formula, symmetry, case, theory, remark, isotropic ⁶⁹Ga hyperfine coupling a [MHz], axial ⁶⁹Ga hyperfine coupling b (A∥ = a + 2b) [MHz]
wurtzite gallium nitride, No. 186, "Ge_Ga–Li_Ga complex, charge 0, spin 1/2, about Cs symmetry, nucleus: Ga with 4 N at 1.93 to 1.96 Å, 1.94 Å from the atom with the most spin, mean of 2 alike", DD-PBE0 on HSE06 geometries, the isotropic part lacks core polarization, -89.5, 0.71